Crystal, Symmetry, Functional, Result
Sr3NbO6, P21/c, r2SCAN, net magnetization 0.076 T; spin polarization P at the Fermi energy -99 %
Rb2NpCl8, P-1, r2SCAN+rVV10, net magnetization 0.10 T